Calculations on Ba4O12Sn2TiZr (I4/mmm, No. 139) with SCAN (remark: doubtful: it includes the strain energy of another functional's geometry) yield a mixing energy relative to Ba2TiSnO6 and Ba2ZrSnO6 in the P4/mmm structure of -2.432 meV/atom.